DFT results

intermetallic TiTa<sub>2</sub>NbCo<sub>8</sub> (space group No. 160) | DFT (r2SCAN) (remark: doubtful) | V/N: 12.8 Å³/atom
GeSi<sub>3</sub>O<sub>8</sub> (space group No. 5), under biaxial strain of -1.5% in the (001) plane | DFT (PBEsol) | V/N: 14.3 Å³/atom
Zn<sub>6</sub>S<sub>5</sub>Se (space group No. 156) | PET-MAD-S 1.6 (machine-learned potential) | V/N: 20.1 Å³/atom
strontium aluminum zirconium oxide SrAl<sub>2</sub>ZrO<sub>6</sub> (space group No. 155), under an applied pressure of 16 GPa | MACE-MPA-0 (machine-learned potential) | V/N: 9.7 Å³/atom